Calculated properties

Calculations on intermetallic BaAgAl2 (No. 166) (on the lattice of BaAgZn2) with LDA+SOC yield a density of states N(E) averaged over approximately E_F ± 0.2 eV of 0.830 states/eV per atom and a Fermi velocity averaged over the Fermi surface of 3.518 10⁵ m/s.
Calculations on titanium cobalt palladium silicide (Ti2CoPd2Si4) (No. 164) (+1.6% uniaxial strain along [11-20], other dimensions held) with r2SCAN yield a density of states N(E) averaged over approximately E_F ± 0.2 eV of 0.594 states/eV per atom, an elastic strain energy of 2.941 meV per atom and a uniaxial stress (tension positive) of 3.659 GPa.
With HSE06, we obtain for intermetallic Sr2IrPt3Tl4 (No. 115) a density of states N(E) averaged over approximately E_F ± 0.2 eV of 0.367 states/eV per atom.
With LDA, we obtain for beryllium lead sulfide (Be2PbS3) (No. 164) a density of states N(E) averaged over approximately E_F ± 0.2 eV of 0.103 states/eV per atom.
Calculations on Y2CoFeCSi2 (No. 8) with r2SCAN yield a density of states N(E) averaged over approximately E_F ± 0.2 eV of 0.447 states/eV per atom.
Calculations on yttrium scandium niobium carbide (YScNb3C4) (No. 8) (+2.4% biaxial strain in the (001) plane) with GAM yield a density of states N(E) averaged over approximately E_F ± 0.2 eV of 0.365 states/eV per atom.
Calculations on intermetallic Ag2CuAl (No. 123) with PBEsol yield a density of states N(E) averaged over approximately E_F ± 0.2 eV of 0.292 states/eV per atom, a Fermi velocity averaged over the Fermi surface of 11.28 10⁵ m/s, an isotropic shear modulus μ (Hill approximation) of 37.82 GPa, a Young's modulus (Voigt–Reuss–Hill average) of 103.3 GPa, an elastic tensor component C11 of 157.9 GPa and an elastic tensor component C12 of 113.3 GPa.
Calculations on chromium boride (CrB3) (No. 166) with MS2 yield a density of states N(E) averaged over approximately E_F ± 0.2 eV of 0.340 states/eV per atom.
With PBEsol, we obtain for intermetallic Nb2WCo5 (No. 44) (on the lattice of Nb2WMo5) a density of states N(E) averaged over approximately E_F ± 0.2 eV of 1.492 states/eV per atom, a spin polarization near the Fermi level of -40.05 % and a highest spin magnetic moment among all atomic sites of 1.580 μ_B.
With r2SCAN, we obtain for plutonium germanide (PuGe2) (No. 191) (remark: not the ground state; doubtful: the cell isn't fully relaxed) a density of states N(E) averaged over approximately E_F ± 0.2 eV of 0.968 states/eV per atom, a Fermi velocity averaged over the Fermi surface of 2.601 10⁵ m/s, a spin polarization near the Fermi level of 53.81 %, an isotropic shear modulus μ (Hill approximation) of 6.82 GPa, a Young's modulus (Voigt–Reuss–Hill average) of 19.65 GPa and an elastic tensor component C11 of 102.7 GPa.
Calculations on Mo3Co2Ni (P-6m2) (on the lattice of Mo3Ru2Ni) with PBEsol yield a density of states N(E) averaged over approximately E_F ± 0.2 eV of 1.135 states/eV per atom, a spin polarization near the Fermi level of -11.73 %, an elastic tensor component C11 of 219.7 GPa, an elastic tensor component C12 of 229.4 GPa, an elastic tensor component C13 of 98.01 GPa and an elastic tensor component C33 of 302.4 GPa.
Calculations on intermetallic Ir2Ag3 (No. 166) with r2SCAN yield a density of states N(E) averaged over approximately E_F ± 0.2 eV of 0.871 states/eV per atom.
Calculations on P2AsSe2 (C2/m) with SOGGA yield a density of states N(E) averaged over approximately E_F ± 0.2 eV of 0.069 states/eV per atom.
With PBEsol, we obtain for intermetallic V3Co7 (No. 12) (+1% biaxial strain in the (100) plane, other dimensions held) a density of states N(E) averaged over approximately E_F ± 0.2 eV of 0.995 states/eV per atom, an elastic strain energy of 4.035 meV per atom and a mean in-plane normal stress in the tension-positive convention of 5.977 GPa.
With r²SCAN+D3(BJ)-ATM, we obtain for Hf4C3O (No. 166) (on the lattice of Ti4C3O) a density of states N(E) averaged over approximately E_F ± 0.2 eV of 0.227 states/eV per atom.
Calculations on intermetallic CaPdCuGa2 (No. 119) (at 5 GPa) with LDA yield a density of states N(E) averaged over approximately E_F ± 0.2 eV of 0.511 states/eV per atom.
Calculations on tantalum zinc carbide (Ta2ZnC) (No. 166) with r2SCAN yield a density of states N(E) averaged over approximately E_F ± 0.2 eV of 0.255 states/eV per atom, a Fermi velocity averaged over the Fermi surface of 3.957 10⁵ m/s, an isotropic shear modulus μ (Hill approximation) of 101.1 GPa, a Young's modulus (Voigt–Reuss–Hill average) of 258.6 GPa, an elastic tensor component C11 of 367.8 GPa and an elastic tensor component C12 of 142.1 GPa.
With optPBE-vdW, we obtain for Zr2RhNiCu2In2 (No. 115) a density of states N(E) averaged over approximately E_F ± 0.2 eV of 0.663 states/eV per atom.
With WC, we obtain for tin nitride (Sn4N5) (No. 12) a density of states N(E) averaged over approximately E_F ± 0.2 eV of 0.191 states/eV per atom.
Calculations on intermetallic RuCoAl2 (No. 123) with PBEsol yield a density of states N(E) averaged over approximately E_F ± 0.2 eV of 0.668 states/eV per atom and a Fermi velocity averaged over the Fermi surface of 3.897 10⁵ m/s.
Calculations on Sc5SiTe4 (No. 87) (+4.5% biaxial strain in the (001) plane) with OFR2 yield a density of states N(E) averaged over approximately E_F ± 0.2 eV of 0.644 states/eV per atom.
With LDA, we obtain for Hf2VSe6 (C2/m) a density of states N(E) averaged over approximately E_F ± 0.2 eV of 0.550 states/eV per atom, a spin polarization near the Fermi level of 79.77 % and a highest spin magnetic moment among all atomic sites of 1.264 μ_B.
Calculations on molybdenum titanium tin sulfide (MoTiSnS6) (No. 156) with LAK yield a density of states N(E) averaged over approximately E_F ± 0.2 eV of 0.211 states/eV per atom.
Calculations on magnesium scandium oxide (MgSc3O) (No. 221) with revTPSS yield a density of states N(E) averaged over approximately E_F ± 0.2 eV of 0.542 states/eV per atom.
Calculations on Cu6GaSb (Pmm2) (+6.75% shear strain between [001] and [100]) with AM05 yield a density of states N(E) averaged over approximately E_F ± 0.2 eV of 0.266 states/eV per atom, an elastic strain energy of 10.40 meV per atom and a τ of 3.759 GPa.
With PBEsol, we obtain for vanadium indium oxide (V2InO6) (No. 12) (+2.25% biaxial strain in the (001) plane) a density of states N(E) averaged over approximately E_F ± 0.2 eV of 0.384 states/eV per atom, a spin polarization near the Fermi level of 90.81 %, a highest spin magnetic moment among all atomic sites of 0.506 μ_B, an elastic strain energy of 9.969 meV per atom and a mean in-plane normal stress in the tension-positive convention of 6.348 GPa.
With HSE06, we obtain for Hf2V3Mo2 (R-3m) (remark: doubtful: this method may have relaxed the cell to another structure than the given one) a density of states N(E) averaged over approximately E_F ± 0.2 eV of 0.595 states/eV per atom.
Calculations on intermetallic Cd8Cu (No. 12) with r2SCAN yield a density of states N(E) averaged over approximately E_F ± 0.2 eV of 0.258 states/eV per atom.
Calculations on UAl3 (Pm-3m) (+1.5% uniaxial strain along [001]) with TM (remark: not the ground state) yield a density of states N(E) averaged over approximately E_F ± 0.2 eV of 0.986 states/eV per atom, a spin polarization near the Fermi level of 53.37 %, a highest spin magnetic moment among all atomic sites of 2.076 μ_B, an elastic strain energy of 1.500 meV per atom and a uniaxial stress (tension positive) of 1.859 GPa.
Calculations on intermetallic HfAu4Ag (No. 12) with HISS yield a density of states N(E) averaged over approximately E_F ± 0.2 eV of 0.347 states/eV per atom.
Calculations on V2Pt3 (Immm) (-1.5% biaxial strain in the (100) plane) with OFR2 yield a density of states N(E) averaged over approximately E_F ± 0.2 eV of 0.839 states/eV per atom.
Calculations on ordered TiCoPdGa0.5Al0.5 (No. 115) with HSE03 yield a density of states N(E) averaged over approximately E_F ± 0.2 eV of 0.234 states/eV per atom, a spin polarization near the Fermi level of 59.77 % and a highest spin magnetic moment among all atomic sites of 1.867 μ_B.